First-principles data

## TaNb$_{3}$V$_{2}$C$_{3}$ (P3m1, no. 156)
PET-MAD-S 1.6 (machine-learned potential) results
G$_{VRH}$: 65.72 GPa
Young's modulus (Voigt–Reuss–Hill average): 178.0 GPa
stiffness matrix element C11: 367.8 GPa
stiffness matrix element C12: 106.8 GPa
stiffness matrix element C13: 129.4 GPa
stiffness matrix element C33: 370.0 GPa

## Ti$_{4}$MoPd$_{3}$ (P4/mmm, no. 123)
PET-MAD-S 1.6 (machine-learned potential) results
G$_{VRH}$: 33.98 GPa
Young's modulus (Voigt–Reuss–Hill average): 94.77 GPa
stiffness matrix element C11: 172.9 GPa
stiffness matrix element C12: 154.2 GPa
stiffness matrix element C13: 125.3 GPa
stiffness matrix element C33: 192.9 GPa